First-principles data

orthorhombic LaSc2NbS6 in No. 63, non-spin-polarized by r²SCAN+rVV10 => enthalpy of formation -2.03 eV/atom
tetragonal Ca2TbCr3Te4 in No. 99 by r2SCAN meta-GGA => enthalpy of formation -0.90 eV/atom